DFT results

SCAN+rVV10 gives hexagonal ScGa3O6 (P-6m2, hexagonal) a hole effective mass (harmonic mean over directions) of 0.664 m_e.
PBEsol+D3 predicts that SrCa3Cl8 (Pm-3m) has a hole effective mass (harmonic mean over directions) of 0.959 m_e.